Simulation summary

SrAu2Ge2 in P4/nmm, (110) surface, 4.4 Å film
functional: PBEsol
remark: doubtful
density of states N(E) averaged over approximately EF ± 0.2 eV: 0.523 states/eV per atom

TaNbMoCr in F-43m, No. 216
functional: PBEsol
density of states N(E) averaged over approximately EF ± 0.2 eV: 0.751 states/eV per atom
mean Fermi speed: 6.129 10⁵ m/s

Ti5GeSb2(101) in I4/mcm, No. 140, d_slab = 9.2 Å
functional: PBEsol
density of states N(E) averaged over approximately EF ± 0.2 eV: 1.190 states/eV per atom

AgCu3Al2 in P3m1, (11-20) surface, 8.2 Å film
functional: HSE06
density of states N(E) averaged over approximately EF ± 0.2 eV: 0.239 states/eV per atom

Mo3GeSi5(010) in Imm2, No. 44, d_slab = 19.3 Å
functional: MVS
density of states N(E) averaged over approximately EF ± 0.2 eV: 0.302 states/eV per atom

Y6AuAg5(001) in P2/m, No. 10, d_slab = 22.8 Å
functional: BEEF-vdW
density of states N(E) averaged over approximately EF ± 0.2 eV: 0.823 states/eV per atom

TiAgAl2(100) in I-4m2, No. 119, d_slab = 7.8 Å
functional: HLE17
density of states N(E) averaged over approximately EF ± 0.2 eV: 1.032 states/eV per atom

CmPd3 in Pm-3m, No. 221
functional: v2-sregTM
remark: not the ground state
density of states N(E) averaged over approximately EF ± 0.2 eV: 0.393 states/eV per atom
mean Fermi speed: 5.128 10⁵ m/s
near-EF spin polarization: 3.64 %
largest local magnetic moment (spin contribution): 6.673 Bohr magnetons

eta-TiNi3(0001), d_slab = 14.4 Å
functional: PBEsol
density of states N(E) averaged over approximately EF ± 0.2 eV: 0.635 states/eV per atom

Sr2Pd2Bi3 in C2/m, (100) surface, 15.9 Å film
functional: HSE06
density of states N(E) averaged over approximately EF ± 0.2 eV: 0.269 states/eV per atom

Ti5In2Sn(100) in I4/mmm, No. 139, d_slab = 8.3 Å
functional: LDA
density of states N(E) averaged over approximately EF ± 0.2 eV: 1.241 states/eV per atom

IrRhCoCu(11-20) in P3m1, No. 156, d_slab = 7.9 Å
functional: PBEsol
density of states N(E) averaged over approximately EF ± 0.2 eV: 1.270 states/eV per atom
near-EF spin polarization: -12.32 %
largest local magnetic moment (spin contribution): 1.888 Bohr magnetons

SrAu5Zn in I-4m2, No. 119
functional: r²SCAN
density of states N(E) averaged over approximately EF ± 0.2 eV: 0.353 states/eV per atom

PdNiIn3(11-20) in P-3m1, No. 164, d_slab = 4.4 Å
functional: HSE06
remark: doubtful
density of states N(E) averaged over approximately EF ± 0.2 eV: 0.377 states/eV per atom

Nb10Ge7(10-10) in P-31m, No. 162, d_slab = 13.4 Å
functional: HSE06
density of states N(E) averaged over approximately EF ± 0.2 eV: 0.477 states/eV per atom

TaNb2Mo5 in I4/mmm, (100) surface, 4.5 Å film
functional: r²SCAN
remark: doubtful
density of states N(E) averaged over approximately EF ± 0.2 eV: 1.290 states/eV per atom

Zr4TiIn5 in P4/mmm, (110) surface, 4.4 Å film
functional: r2SCAN+SOC
density of states N(E) averaged over approximately EF ± 0.2 eV: 2.074 states/eV per atom

Ir4CoAl5 in P4/mmm, No. 123
functional: HSE12s
density of states N(E) averaged over approximately EF ± 0.2 eV: 0.125 states/eV per atom
near-EF spin polarization: 15.81 %
largest local magnetic moment (spin contribution): 1.527 Bohr magnetons

Hf2S in P-3m1
functional: HISS+SOC
density of states N(E) averaged over approximately EF ± 0.2 eV: 0.203 states/eV per atom
mean Fermi speed: 6.495 10⁵ m/s

Ir2CoPt(110) in P4mm, No. 99, d_slab = 7.6 Å
functional: PBEsol
density of states N(E) averaged over approximately EF ± 0.2 eV: 1.530 states/eV per atom
near-EF spin polarization: -11.76 %
largest local magnetic moment (spin contribution): 1.685 Bohr magnetons

NiZrP2 in P4/nmm, No. 129
functional: AM05
density of states N(E) averaged over approximately EF ± 0.2 eV: 0.442 states/eV per atom

Ta7Ir6(10-11) in R-3m, No. 166, d_slab = 13.4 Å
functional: r2SCAN+SOC
density of states N(E) averaged over approximately EF ± 0.2 eV: 0.877 states/eV per atom

La4Au2Ag3 in P-3m1
functional: BLYP
density of states N(E) averaged over approximately EF ± 0.2 eV: 0.805 states/eV per atom

LaIr2GeP(100) in P4/nmm, No. 129, d_slab = 8.3 Å
functional: HISS+SOC
density of states N(E) averaged over approximately EF ± 0.2 eV: 0.319 states/eV per atom

TaPt2 in Immm, No. 71
functional: HSE06
density of states N(E) averaged over approximately EF ± 0.2 eV: 0.422 states/eV per atom
mean Fermi speed: 7.401 10⁵ m/s

BaLaNi2As2(11-20) in P-3m1, No. 164, d_slab = 4.1 Å
functional: HSEsol
density of states N(E) averaged over approximately EF ± 0.2 eV: 0.429 states/eV per atom

RuRh3Co2(11-20) in P3m1, No. 156, d_slab = 5.3 Å
functional: HISS
density of states N(E) averaged over approximately EF ± 0.2 eV: 0.217 states/eV per atom
near-EF spin polarization: -28.41 %
largest local magnetic moment (spin contribution): 2.300 Bohr magnetons

MoPtNi2 in I4/mmm, No. 139
functional: r²SCAN
density of states N(E) averaged over approximately EF ± 0.2 eV: 0.756 states/eV per atom
mean Fermi speed: 3.622 10⁵ m/s

WC-type HfS(11-20), d_slab = 6.7 Å
functional: r²SCAN
density of states N(E) averaged over approximately EF ± 0.2 eV: 0.559 states/eV per atom

TiTaMo2 in P4mm, (110) surface, 8.9 Å film
functional: HSE06
density of states N(E) averaged over approximately EF ± 0.2 eV: 0.681 states/eV per atom

Mg3La4Ge(110) in P4/mmm, No. 123, d_slab = 5.6 Å
functional: r²SCAN
density of states N(E) averaged over approximately EF ± 0.2 eV: 1.084 states/eV per atom

Ti3RhPt2 in P4/mmm, No. 123
functional: r2SCAN+SOC
density of states N(E) averaged over approximately EF ± 0.2 eV: 1.073 states/eV per atom